DFT results

Crystal & System & Theory & Remark & Result \\
\hline
aqueous oxidation of the Si-Si bond of SiF-Si at a corner of a ten-atom cage cut from silicon and capped with H, as on a (111) face (a cluster model of silicon) by peracetic acid with HF & 3 further explicit waters, etchant at 1 mol/L, its parts already together, multistep oxidation & r²SCAN-D4/SMD//B3LYP-D4 & this method missed its lab check; the change with temperature is unreliable & per-bond log10 TST rate (rate in s⁻¹) for 1 M preassociated etchant at T = 80 °C 2.0 \\
amorphous In-Ga-O with In:Ga = 1:1 & Ga atom (bonded to 4 O; 2.66 Å from the defect) at interstitial H (charge -1; as H on metal; nearest metals In at 1.8 Å, In at 2.1 Å, Ga at 2.7 Å, In at 3.2 Å and Ga at 3.4 Å) & HSE06 on r²SCAN geometries & such values missed their lab check; a learned potential made the glass; usually not the lowest form at this charge; includes a lasting rearrangement of the glass & C_Q(⁷¹Ga) -10.4 MHz \\
amorphous Ga-Zn oxide (Ga:Zn = 5:1) & O atom (bonded to 3 Ga; to 2 Ga and 1 Zn without the defect; 2.55 Å from the defect) at interstitial H (charge -1; as H on metal; nearest metals Ga at 1.6 Å, Ga at 2.1 Å, Ga at 2.5 Å, Ga at 3.0 Å and Ga at 3.7 Å) & r²SCAN & not checked against measurements; a learned potential made the glass; usually not the lowest form at this charge; includes a lasting rearrangement of the glass; without the cell's charged background, about 0.2 eV higher per unit of positive charge; with the core hole its sign may differ & initial-state ΔBE(O 1s) vs. the O mean in the defect-free film -0.02 eV; initial-state ΔBE(O 1s) vs. the same atom without the defect 0.02 eV \\
zircon-type hafnium silicate & Fe-on-Hf substitution, in its lowest form at each charge & DD-r²SCAN & not checked against measurements & relaxation volume for q = -2, EF at the VBM 4.2 Å³; charge-state -2 relaxation volume, Fermi level pinned to the conduction band edge -3.6 Å³ \\
amorphous indium gallium zinc oxide with an atomic ratio of In:Ga:Zn = 2:1:3 & Zn atom (neighbours O at 1.81, 1.86 and 2.01 Å; nearest metal In at 2.82 Å; 2.73 Å from the defect) at an O vacancy (charge +2; the missing O was bonded to 1 Ga and 2 Zn; nearest metals Zn at 2.0 Å, Ga at 2.4 Å, Zn at 2.7 Å, Zn at 2.8 Å and Ga at 3.3 Å) & HSE06 ΔSCF on r²SCAN geometries & not checked against measurements; a learned potential made the glass; includes a lasting rearrangement of the glass; without the cell's charged background, about 0.2 eV higher per unit of positive charge & Zn 2p core-level shift (CLS) from the mean Zn binding energy in the pristine film 0.51 eV \\
otherwise saturated Cl/Si(001)-(2×1) surface & reaction Si3H8(g) → Si3H7* + H* (dissociative adsorption) at the two atoms of one dimer (bare Si and bare Si), 2.36 nm² cell & RPBE//r²SCAN+rVV10 & r2SCAN+rVV10 missed its lab check on barriers & energy barrier relative to the adsorbed reactants 0.23 eV; TS energy relative to isolated reactants 0.41 eV; reverse activation barrier Ea,r 1.96 eV; overall barrier Eb (biggest climb from any state to a downstream state in the energy diagram) 0.41 eV \\
interstitial H near the Al₂SiO₅/GaN(0001) interface & 1.8 Å into the amorphous Al2SiO5 from interface 1, the Ga face, (0001), of GaN against Al2SiO5, bonded to 1 O at charge +1, bonded to 1 Si at charge -1 & HISS & one site in one model; shallow levels aren't counted; includes a wider rearrangement of the stack; its depth differs with its charge & equilibrium trap charge state with the Fermi level at Ev of GaN 1 e; stable defect charge state at EF = EC of GaN -1 e \\
amorphous sp²-bonded BN & reaction B-N + HBr → B-Br + H-N of one molecule with one B-N bond, at one 1.44 Å bond picked for a low transition state, with the attacked B bonded to 3 N, and the leaving N to 3 B at angles of 106° and 112° to the bond, before the molecule comes & r²SCAN+rVV10 & the glass is a bond-switching model & Bader atomic charge Q of the attacked boron centre 2.26 e; partial charge (Bader) on the leaving N -2.25 e \\
a-Al₂O₃ (7.2 OH/nm²) & band of the O-H stretch of weakly hydrogen-bonded OH bonded to Al (one mode per cell) at the reacting site after the step O-H* + HfCl4 → O-HfCl3* + HCl, 1.1 nm² cell & PBEsol & not checked against measurements; one small patch, and a learned potential made the glass; other bonds also changed, which the equation doesn't show; the product may have lower forms; rough, from few k-points & infrared intensity per cell, sum of the two in-plane polarizations 590 km/mol \\
HfF₄ (1̄11) & reaction Hf* + 4 F* + Hhfac(g) → Hf vacancy + HfF3(hfac)(g) + HF(g) at a top Hf atom (originally bonded to 6 F), 1.78 nm² cell & r²SCAN+rVV10 & this method missed its lab check on which materials etch & ΔE_overall per atom removed 2.83 eV \\
OH* on Ir(211) at an EtCp precoverage of 1.6 nm⁻² & 1.82 nm² cell & rev-vdW-DF2 & this method missed its lab check on clean surfaces; the clean surface's cell may differ in width & weakening of adsorption relative to the clean surface (positive if weaker) 0.07 eV \\
MgCp2 adsorbed on fluorinated bixbyite Y2O3(111), with 3.1 bridging F per nm² & coverage 0.52 per nm², intact & HSE06-D3//r²SCAN+rVV10 & not checked against measurements; partly dissociated, with a bond stretched by over 18% & adsorption energy E_ads (negative = exothermic) -2.26 eV \\